Simulation summary

ωB97X-D3(BJ) predicts that the gas-phase insertion TiI4 + GeH2 → Ti(GeH2I)I3 has a distance between the Ti and I atoms of the reacting bond in the first reactant of 2.49 Å, a MBO(Ti–I) for the reacting bond in the first reactant of 1.33 and a net charge on the Ti atom in reactant 1 by Hirshfeld partitioning of 0.17 e.